Computed values

At the DFT (PBEsol) level, Pb2TiSiO6 (Fm-3m) (remark: doubtful) shows an average electron effective mass of 1.61 m_0.